First-principles data

[BEEF-vdW on rev-vdW-DF2 geometries] bare AlN(10-10), ordered monolayer of the alcohol C10H5F17O (R-OH → RO* + H*, R = 1H,1H,2H,2H-perfluorodecyl, H* on a surface anion), 2.16 molecules per nm², 1 per cell (remark: this kind of calculation missed its lab check; such changes were mostly too negative): coating-induced vacuum level shift without band bending = -0.32 eV
[rev-vdW-DF2] adsorbate-free wurtzite-structure ZnO(10-10), ordered monolayer of the carboxylic acid C19H38O2 (R-COOH → RCOO* + H*, R = octadecyl, H* on a surface anion), 3.98 molecules per square nanometre, with 2 in the computational cell (remark: this kind of calculation missed its lab check; such changes were mostly too negative): coating-induced vacuum level shift without band bending = -0.66 eV
[BEEF-vdW on rev-vdW-DF2 geometries] unpassivated (110) face of rutile-structured SnO2, ordered monolayer of the thiol C11H24OS (R-SH → RS* + H*, R = 11-hydroxyundecyl, H* on a surface anion), 4.66 molecules per square nanometre, with 2 in the computational cell (remark: this kind of calculation missed its lab check; sensitive to the slab's thickness; such changes were mostly too negative; may be far off, as the layer closes the slab's gap): coating-induced vacuum level shift without band bending = -1.67 eV
[rev-vdW-DF2] clean Pt(111), ordered monolayer of the phosphonic acid C12H24F3O3P (R-PO(OH)2 → RPO3H* + ½ H2, R = 12,12,12-trifluorododecyl), 5 molecules per square nanometre, with 1 in the computational cell (remark: this kind of calculation missed its lab check; such changes were mostly too negative; includes a rearrangement of the surface): overlayer-induced change in work function ΔW = -0.46 eV
[r²SCAN+rVV10 on rev-vdW-DF2 geometries] clean Ta(110), ordered monolayer of the phosphonic acid C12H27O3P (R-PO(OH)2 → RPO3H* + ½ H2, R = dodecyl), 3.72 molecules per square nanometre, with 2 in the computational cell (remark: this kind of calculation missed its lab check; such changes were mostly too negative): overlayer-induced change in work function ΔW = -2.53 eV
[r²SCAN+rVV10 on rev-vdW-DF2 geometries] clean Ni(111), ordered monolayer of the thiol C11H25NS (R-SH → RS* + ½ H2, R = 11-aminoundecyl), 3.85 molecules per square nanometre, with 1 in the computational cell (remark: this kind of calculation missed its lab check; such changes were mostly too negative): overlayer-induced change in work function ΔW = -2.34 eV
[optB88-vdW on rev-vdW-DF2 geometries] bare NiAl(110), ordered monolayer of the thiol C12H23F3S (R-SH → RS* + ½ H2, R = 12,12,12-trifluorododecyl), 2.89 molecules per nm², 1 per cell (remark: this kind of calculation missed its lab check; such changes were mostly too negative; noisy by about 0.05 eV): overlayer-induced change in work function ΔW = -0.19 eV
[rev-vdW-DF2] Ge(111):H (1 H per topmost Ge), ordered monolayer of the alkene C6H12 (Ge-H* + R-CH=CH2 → Ge-CH2CH2R*, R = butyl), 4.81 molecules per square nanometre, with 2 in the computational cell (remark: this kind of calculation missed its lab check; such changes were mostly too negative): coating-induced vacuum level shift without band bending = -0.87 eV